{"formula": "Zr2FeSi3", "sg": "P63/mmc", "xc": "SevenNet-0 (machine-learned potential)", "atomic volume [Å^3/atom]": 15}
{"formula": "In2STe2", "sg": "C2/m", "xc": "r2SCAN+D3(BJ)", "atomic volume [Å^3/atom]": 35}